## gaseous SiH2(OH)2, name: dihydroxysilane
G0W0@ωB97X-D3(BJ)//ωB97X-D3(BJ) results
remark: not checked against measurements
E$_B$ of occupied level 9 (numbered from the HOMO, degenerate levels grouped): 31.8 eV